Q: What does HSE06 give for LiRuF6 (space group R-3)?
A: The atomic volume is 13.8 Å³/atom.

Task: estimate the r2SCAN result for AgPS (space group Pnma) (biaxially strained by +1.2% in the (001) plane).
Answer: lattice parameter a 12.14 Å, length of lattice vector b 3.584 Å, c-axis lattice parameter 5.804 Å, calculated density 4.496 g/cm^3, mean NN distance 2.187 Å and minimum distance from P to its nearest neighbors 2.075 Å

Q: What does LDA give for MgHg4S3Te2 (space group R3m)?
A: The calculated bandgap is 0.00 eV.

Task: estimate the ωB97X result for Al2CO (aluminum monoxycarbide) (space group I-42d).
Answer: calculated lowest direct band-gap energy E_dir 8.192 eV

Q: What does LDA give for SrZn5 (space group P6/mmm) (remark: without LO-TO splitting)?
A: The highest Γ-point phonon frequency is 252 1/cm.

Task: estimate the PBEsol result for Ti4MoCu3 (space group P4/mmm) (at the lattice parameters of Ti4MoRu3).
Answer: calculated bandgap 0.00 eV

Task: estimate the r2SCAN result for RuS2 (ruthenium disulfide) (space group P4_2/mnm).
Answer: heat of formation -0.40 eV atom⁻¹
Experiment gives RuS2 (Pa-3) a formation enthalpy of -49.2 kcal/mol (298 K).

Task: estimate the r2SCAN result for MgZn5S6 (space group P3m1).
Answer: calculated density 3.745 g/cm^3, mean NN distance 2.343 Å, lattice parameter a 3.837 Å, c-axis lattice parameter 18.90 Å and avg. NN distance at the S site (4 neighbors) 2.354 Å

Task: estimate the HSE06 result for Pt3Ge (space group Pm-3m) (at the lattice parameters of Ni3Ge).
Answer: min. optical phonon freq. at Γ (imag. as negative) 183.8 1/cm

Task: estimate the AM05 result for IrIn2 (space group P4/mmm).
Answer: calculated bandgap 0.00 eV

Q: What does PBEsol give for In2B2PSb3 (space group P3m1)?
A: The min. optical phonon freq. at Γ (imag. as negative) is 26.01 1/cm.

Task: estimate the LDA result for Cs2SnSb2 (space group Ibam).
Answer: heat of formation -0.42 eV atom⁻¹

Q: What does PBEsol give for Sr6Ag3AlSn2 (space group C2) (+2% axial strain along [001] at fixed cross-section)?
A: The min. optical phonon freq. at Γ (imag. as negative) is 21.08 1/cm.

Q: What does PBEsol give for Cd2AsI (space group I-42d) (pressurized to 1 GPa)?
A: The atomic volume is 32.0 Å³/atom.

Q: What does rVV10 give for YCdNS (space group R-3m)?
A: The mh* (harmonic average over directions) is 0.333 m_0, the C11 is 74.26 GPa, the C12 is 73.31 GPa, the C13 is 28.96 GPa and the C33 is 52.68 GPa.

Task: estimate the LDA result for Ti2Se (space group P6_3/mmc).
Answer: average DOS within approximately ±0.2 eV of the Fermi level 0.574 states/eV per atom